Simulation summary

We ran r²SCAN on Dy2Ru3Ge5 [Ibam, orthorhombic] and found that its n(Dy 5d) per atom summed over filled states is 2.1, its mean energy of the filled dysprosium 5d states measured from the Fermi level is -2.95 eV, its n(Ru 4d) per atom summed over filled states is 7.5, its mean energy of the filled ruthenium 4d states measured from the Fermi level is -2.61 eV, its n(Ge 4s) per atom summed over filled states is 1.3 and its mean energy of the filled germanium 4s states measured from the Fermi level is -9.26 eV. When IrPt [R-3m, rhombohedral] is calculated with r²SCAN, the N(EF) with SOC is 1.24 per eV per atom and the cohesive energy Ec including the spin-orbit interaction is 5.74 eV/atom. When TlMnSe2 [R-3m, rhombohedral] is calculated with r²SCAN, the mean Tl Bader volume is 28.0 Å³, the mean Mn Bader volume is 11.7 Å³ and the mean Se Bader volume is 27.9 Å³. We ran r²SCAN on ZrCr3Ge2 [P6_3/mmc, hexagonal] and found that its average interband contribution to Im(ε) in the 800–2500 nm range is 30.